Simulation summary

r2SCAN run on SrCa2Ti2O7 [Cmc2_1], (001) surface finished: surface energy per unit area = 1.19 J m⁻²
r2SCAN run on Sr16GaRh7Ta8O48 [I4/m], (100) surface finished: surface energy per unit area = 1.55 J m⁻²
r2SCAN run on scheelite-type YVO4, (213) surface finished: surface energy per unit area = 1.07 J m⁻²
r2SCAN+rVV10 run on VSe5 [P-1], (01-1) surface finished: surface energy per unit area = 0.17 J m⁻²
r2SCAN run on B2 YMg [Pm-3m], (001) surface finished: surface energy per unit area = 1.03 J m⁻²
r2SCAN run on Mg4Al3Cr4SbS16 [P2/m], (001) surface finished: surface energy per unit area = 0.62 J m⁻²
r2SCAN run on PON [I212121], (100) surface finished: surface energy per unit area = 1.26 J m⁻²
r2SCAN run on Fe11Pt5 [P4/mmm], (001) surface finished: surface energy per unit area = 2.25 J m⁻²
r2SCAN run on AgCuZnGeTe4 [I-4], (110) surface finished: surface energy per unit area = 0.37 J m⁻²
r2SCAN run on ordered Cd0.8Zn0.2Se [R3m], (11-23) surface finished: surface energy per unit area = 0.44 J m⁻²
r2SCAN run on YPd2Si [Pnma], (201) surface finished: surface energy per unit area = 1.45 J m⁻²
r2SCAN+rVV10 run on LiUF5 [I4_1/a], (100) surface finished: surface energy per unit area = 0.74 J m⁻²
r2SCAN+rVV10 run on NdGaTe2 [Pmc2_1], (001) surface finished: surface energy per unit area = 0.63 J m⁻²
r2SCAN+rVV10 run on Cu2CdSnTe3S [Cm], (021) surface (remark: may be polar) finished: surface energy per unit area = 0.48 J m⁻²
r2SCAN+rVV10 run on Sr3P4 [Fdd2], (100) surface finished: surface energy per unit area = 0.76 J m⁻²
r2SCAN run on ordered MgTe0.75S0.25 [Pmm2], (122) surface finished: surface energy per unit area = 0.41 J m⁻²
r2SCAN run on stannite-type Cu2HgSiTe4, (103) surface finished: surface energy per unit area = 0.38 J m⁻²
r2SCAN run on Hf3Re [Immm], (011) surface finished: surface energy per unit area = 2.15 J m⁻²
r2SCAN run on Be2Ge2AsP3 [C2], (31-1) surface (remark: may be polar) finished: surface energy per unit area = 1.20 J m⁻²
r2SCAN run on eta6-Cu5Sn4 [C2], (112) surface finished: surface energy per unit area = 0.89 J m⁻²
r2SCAN+rVV10 run on CuAuInGaTe4 [I-4], (100) surface finished: surface energy per unit area = 0.65 J m⁻²
r2SCAN run on Sc3AgGa2 [P-3m1], (01-13) surface finished: surface energy per unit area = 1.36 J m⁻²
r2SCAN run on NbCoRu [Imma], (301) surface finished: surface energy per unit area = 2.59 J m⁻²
r2SCAN run on Nb3Si [I-4], (150) surface finished: surface energy per unit area = 2.52 J m⁻²
r2SCAN+rVV10 run on TbSbTe3 [R3m], (11-20) surface finished: surface energy per unit area = 0.63 J m⁻²
r2SCAN run on MgV2O5 [Cmcm], (023) surface finished: surface energy per unit area = 0.92 J m⁻²
r2SCAN run on CaAg6Ga2 [P4/mmm], (113) surface finished: surface energy per unit area = 0.93 J m⁻²
r2SCAN+U+rVV10 run on YMoO3 [Pnma], (001) surface finished: surface energy per unit area = 1.93 J m⁻²
r2SCAN run on LiCu7Ga8O16 [P1], (-111) surface (remark: may be polar) finished: surface energy per unit area = 0.82 J m⁻²
r2SCAN run on HfZr2C2 [C2/m], (10-1) surface finished: surface energy per unit area = 1.96 J m⁻²
r2SCAN+rVV10 run on YIrCu [Imma], (211) surface finished: surface energy per unit area = 1.91 J m⁻²
r2SCAN run on Ag16PdTa15O48 [R-3], (10-14) surface finished: surface energy per unit area = 1.20 J m⁻²